First-principles data

YHf$_{2}$Zr$_{3}$N$_{6}$ (space group P-1), neutral nitrogen self-interstitial (N$_{\mathrm{i}}$), supercell size: 36 atoms
functional: r2SCAN
largest host-atom relaxation distance: 0.676 angstrom

Pb$_{3}$SnSe$_{4}$ (space group I4/mmm), neutral hydrogen interstitial (H$_{\mathrm{i}}$), supercell size: 32 atoms
functional: r2SCAN
remark: doubtful: the cells may differ in a second way, such as a distortion that only some of them made, so their differences needn't come from the stated change
largest host-atom relaxation distance: 0.333 angstrom

half-Heusler HfRhAs, neutral rhodium self-interstitial (Rh$_{\mathrm{i}}$), supercell size: 24 atoms
functional: r2SCAN
largest host-atom relaxation distance: 0.075 angstrom

Ca$_{8}$PdAu$_{5}$ (space group I-4), neutral nitrogen interstitial (N$_{\mathrm{i}}$), supercell size: 28 atoms
functional: r2SCAN
largest host-atom relaxation distance: 1.177 angstrom

HfTi$_{2}$GeO$_{8}$ (space group Pm), neutral hydrogen interstitial (H$_{\mathrm{i}}$), supercell size: 24 atoms
functional: r2SCAN
largest host-atom relaxation distance: 0.442 angstrom

RhPd$_{2}$In$_{4}$ (space group I4/mmm), neutral carbon interstitial (C$_{\mathrm{i}}$), supercell size: 28 atoms
functional: r2SCAN
largest host-atom relaxation distance: 0.082 angstrom

Rh3Pt (space group I4/mmm), neutral O interstitial, 32-atom cell
functional: r2SCAN
largest host-atom relaxation distance: 0.258 angstrom

Mg$_{2}$Au$_{9}$Ag (space group P4/mmm), neutral silver self-interstitial (Ag$_{\mathrm{i}}$), supercell size: 48 atoms
functional: r2SCAN
largest host-atom relaxation distance: 0.514 angstrom

Ba2ZrTiO6 (space group Fm-3m), neutral Ti interstitial, 30-atom cell
functional: r2SCAN
largest host-atom relaxation distance: 0.915 angstrom

Zr4RhGa (space group I422), neutral O interstitial, 24-atom cell
functional: r2SCAN
largest host-atom relaxation distance: 0.098 angstrom

GaPO$_{2}$S$_{2}$ (space group P1), neutral phosphorus-on-gallium antisite (P$_{\mathrm{Ga}}$), supercell size: 36 atoms
functional: HSE06
largest host-atom relaxation distance: 1.187 angstrom

ordered Hg$_{0.5}$Zn$_{0.5}$Se (space group Pmn2$_{1}$), neutral selenium self-interstitial (Se$_{\mathrm{i}}$), supercell size: 32 atoms
functional: HSE06
largest host-atom relaxation distance: 1.147 angstrom

AuAg$_{5}$Te$_{8}$ (space group I-4), neutral carbon interstitial (C$_{\mathrm{i}}$), supercell size: 28 atoms
functional: PBEsol
largest host-atom relaxation distance: 0.676 angstrom

eldfellite (NaFeS$_{2}$O$_{8}$), neutral hydrogen interstitial (H$_{\mathrm{i}}$), supercell size: 36 atoms
functional: r2SCAN
remark: not the ground state
largest host-atom relaxation distance: 0.373 angstrom

ordered PbS$_{0.5}$Se$_{0.5}$ (space group Pmmm), neutral sulfur self-interstitial (S$_{\mathrm{i}}$), supercell size: 24 atoms
functional: r2SCAN
largest host-atom relaxation distance: 0.973 angstrom

PdHF$_{6}$ (space group C2/m), neutral palladium self-interstitial (Pd$_{\mathrm{i}}$), supercell size: 32 atoms
functional: r2SCAN+D3(BJ)
largest host-atom relaxation distance: 0.329 angstrom